{"compound": "AgCu", "system": "film, in (001) orientation,, approx. thickness 9 Å, In instead of the outermost Ag", "method": "LDA", "mean density of states in a window of roughly ±0.2 eV centred on E_F [states/eV per atom]": 0.341}
{"compound": "W2Mo5", "system": "(001) film, about 10 Å thick ({411} on the underlying cubic axes), with Nb for the outermost Mo", "method": "r2SCAN", "mean density of states in a window of roughly ±0.2 eV centred on E_F [states/eV per atom]": 0.755}
{"compound": "1T-TaS2", "space_group": "P-3m1", "system": "sheet, 3 layers", "method": "PBE+D3(BJ)", "mean density of states in a window of roughly ±0.2 eV centred on E_F [states/eV per atom]": 0.479}
{"compound": "trigonal FeI₂", "space_group": "P-3m1", "system": "2D slab, thickness 1 layer", "method": "LDA", "remark": "not the ground state", "mean density of states in a window of roughly ±0.2 eV centred on E_F [states/eV per atom]": 1.294, "DOS spin polarization near E_F [%]": -99.32, "largest single-site spin moment (m_max) [Bohr magnetons]": 3.450}
{"compound": "monoclinic Ni₃Al₄", "space_group": "C2/m", "system": "(001) face, 4.6-Å-thick slab", "method": "r2SCAN", "remark": "doubtful", "mean density of states in a window of roughly ±0.2 eV centred on E_F [states/eV per atom]": 0.606}
{"compound": "Co2ZrSi2", "space_group": "I4/mmm", "system": "(100) surface, 5.6 Å film", "method": "PBE", "mean density of states in a window of roughly ±0.2 eV centred on E_F [states/eV per atom]": 1.034}
{"compound": "body-centered cubic Ta", "system": "(111) face, 4.7-Å-thick slab", "method": "PBE", "mean density of states in a window of roughly ±0.2 eV centred on E_F [states/eV per atom]": 0.977}
{"compound": "trigonal MnFePt", "space_group": "P3m1", "system": "(11-20) face, 3.9-Å-thick slab", "method": "LDA", "remark": "doubtful", "mean density of states in a window of roughly ±0.2 eV centred on E_F [states/eV per atom]": 1.635}
{"compound": "trigonal TaWMo", "space_group": "P3m1", "system": "(11-20) face, 4.5-Å-thick slab", "method": "PBE", "mean density of states in a window of roughly ±0.2 eV centred on E_F [states/eV per atom]": 1.221}
{"compound": "Sn", "system": "film, in (111) orientation,, approx. thickness 8 Å, Sb instead of the outermost Sn", "method": "LDA", "mean density of states in a window of roughly ±0.2 eV centred on E_F [states/eV per atom]": 0.661}
{"compound": "orthorhombic SiGe", "space_group": "Iba2", "method": "LDA", "mean density of states in a window of roughly ±0.2 eV centred on E_F [states/eV per atom]": 0.184}
{"compound": "tetragonal TaNbWC₃", "space_group": "I4mm", "method": "MS2", "mean density of states in a window of roughly ±0.2 eV centred on E_F [states/eV per atom]": 0.372}